When InBP2 (11-20) [R3m] (3.7 Å thick) is calculated with DFT-PBEsol, the ionization potential is 5.4 eV.